DFT results

With DFT-r2SCAN, we obtain for rhombohedral Sr₂AgO₂Cl (R3̄m, #166) an energy separation ΔE to the next valence band of 0.00 eV. With DFT-r2SCAN, we obtain for Sr2MgAg3Sn4 (P-4m2) a single-crystal elastic constant C11 of 73.4 GPa, a single-crystal elastic constant C12 of 31.9 GPa, a single-crystal elastic constant C13 of 49.0 GPa, a single-crystal elastic constant C33 of 82.0 GPa, a single-crystal elastic constant C44 of 21.2 GPa and a single-crystal elastic constant C66 of 25.9 GPa. Calculations on AgInTe2 (I-42d) with r2SCAN+rVV10 yield an effective mass of conduction electrons within the a–b plane of 0.078 m₀ and an electron mass parallel to the c-axis of 0.073 m₀. Calculations on orthorhombic Mg₈GaAl₂ (Immm, #71) with DFT-r2SCAN yield a single-crystal elastic constant C44 of 25.0 GPa, a single-crystal elastic constant C55 of 13.4 GPa and a single-crystal elastic constant C66 of 34.1 GPa.